{"compound": "ordered Hf₀.₅Zr₀.₅O₂", "space_group": "I4₁/a", "method": "DFT-r2SCAN", "electron band mass [m_e]": 0.86}
{"compound": "Li₁₈SbAs₅", "space_group": "P6̄2m", "method": "DFT-PBEsol", "electron band mass [m_e]": 0.28}
{"compound": "HfS₃", "space_group": "P2₁/m", "method": "GLLB-SC", "electron band mass [m_e]": 0.66}
{"compound": "ordered InSe₀.₅S₀.₅", "space_group": "P3m1", "system": "two-dimensional structure, 1L", "method": "PBE+D3", "electron band mass [m_e]": 0.21}
{"compound": "β-PbO", "space_group": "Pbcm", "system": "sheet, 2 layers", "method": "rVV10", "remark": "doubtful: the result may have an error that comes from the set-up or the analysis", "electron band mass [m_e]": 0.38}
{"compound": "BeF₂", "space_group": "P6₂22", "method": "GLLB-SC", "electron band mass [m_e]": 0.73}
{"compound": "ordered Sb₂Se₁.₅S₀.₅Te", "space_group": "Pm", "method": "r2SCAN+D4", "electron band mass [m_e]": 0.77}
{"compound": "ordered AgAl₀.₅Ga₀.₅Te₂", "space_group": "I4̄", "method": "DFT (LDA)", "electron band mass [m_e]": 0.05}
{"compound": "BaSrZrSnO₆", "space_group": "I4/mmm", "method": "DFT-r2SCAN", "electron band mass [m_e]": 0.33}
{"compound": "ordered Sn₀.₂₅Ge₀.₇₅S₀.₅Se₀.₅", "space_group": "Pm", "method": "r2SCAN+rVV10", "electron band mass [m_e]": 0.36}
{"compound": "CdH₂O₂", "space_group": "P3̄m1", "method": "optB88-vdW", "electron band mass [m_e]": 0.31}
{"compound": "ordered AlSb₀.₂₅As₀.₇₅", "space_group": "P4̄3m", "method": "DFT-PBE", "electron band mass [m_e]": 0.13}
{"compound": "Al3InP2As2", "space_group": "P1", "method": "RPBE", "electron band mass [m_e]": 0.35}
{"compound": "ordered SnS₀.₂₅Se₁.₇₅", "space_group": "Pm", "method": "PBE+D3", "electron band mass [m_e]": 0.28}
{"compound": "Cs₆OBr₃Cl", "space_group": "R3̄c", "method": "DFT-PBEsol", "electron band mass [m_e]": 0.37}
{"compound": "ordered Ga₀.₅Al₀.₅Sb", "space_group": "Cm", "method": "DFT-PBE", "electron band mass [m_e]": 0.03}
{"compound": "HfSSe", "space_group": "P2₁/m", "system": "two-dimensional structure, 1L", "method": "rev-vdW-DF2", "remark": "doubtful", "electron band mass [m_e]": 0.40}
{"compound": "MoSeTe", "space_group": "Cm", "system": "two-dimensional structure, 1L", "method": "DFT (LDA)", "electron band mass [m_e]": 0.59}
{"compound": "orthorhombic GeS", "space_group": "Pnma", "system": "sheet, 2 layers", "method": "DFT (LDA)", "remark": "doubtful", "electron band mass [m_e]": 0.28}
{"compound": "ordered YSc₁.₅In₁.₅N₄", "space_group": "Pmm2", "method": "DFT-PBE", "electron band mass [m_e]": 0.27}
{"compound": "ordered W₀.₅Mo₀.₅SSe", "space_group": "Cm", "method": "LDA (VWN)", "electron band mass [m_e]": 0.57}
{"compound": "ordered TiNiSi₀.₇₅Ge₀.₂₅", "space_group": "P4̄3m", "method": "DFT-PBEsol", "electron band mass [m_e]": 0.85}
{"compound": "WSSe", "space_group": "Cm", "system": "two-dimensional structure, 3-layer", "method": "r2SCAN+D3(BJ)", "remark": "doubtful: the result may have an error that comes from the set-up or the analysis", "electron band mass [m_e]": 0.42}
{"compound": "ordered In₀.₇₅Ga₀.₂₅Se₀.₅Te₀.₂₅S₀.₂₅", "space_group": "P31m", "method": "PBE+D3", "electron band mass [m_e]": 0.09}